First-principles data

Q: What does RPBE ΔSCF on r2SCAN+rVV10 geometries give for a surface Ta atom (bonded to 5 N; 0.7 Å below the surface's top heavy atom; one of 16 alike) of clean cubic TaN(100) in a distorted geometry (remark: its lab check passed, but had no case like this; the thin slab distorts; the surface is metastable, as it has a lower form; the slab is probably too thin, so it may be 0.4 eV off)?
A: The Ta 4f7/2 chemical shift referenced to the substrate's own Ta 4f7/2 line is -0.24 eV.